Calculated properties

| formula | system | theory | remark | result |
|---|---|---|---|---|
| amorphous In-Ga-Zn oxide (In:Ga:Zn = 4:1:1) | O atom (bonded to 3 In and 1 Zn; 3.91 Å from the defect) at an O vacancy with one H 2.5 Å away (charge -1; as H on metal; the missing O was bonded to 4 In; the metals nearest to the vacant site are In at 1.9 Å, In at 2.0 Å, In at 2.0 Å, In at 2.4 Å and In at 3.7 Å) | LAK on r²SCAN geometries | such values missed their lab check; a learned potential made the glass; the structure isn't a minimum in HSE06; it may ionize in a larger cell; metals trap two of the electrons, and in HSE06 such forms are almost never as stable as charge +1; includes a lasting rearrangement of the glass | electric quadrupole coupling constant C_Q of the O-17 nucleus 2.22 MHz |
| the aqueous oxidation of the Cd-Te bond of Cd(OH)(H2O)2-TeH (a cluster model of CdTe) by H2O2 | 3 further explicit waters, etchant at 1 mol/L, multistep oxidation | B3LYP-D4/C-PCM | this method missed its lab check; B3LYP-D4 and ωB97M-V disagree, so the saddle may be misplaced; the metal has fewer neighbors than in many solids, so may react far more easily than its film; the metal may hold too few waters; ωB97M-V's barriers on metals are below measured ones | Gibbs free energy increase at 25 °C between the two points that define the ωB97M-V barrier 70.4 kJ/mol |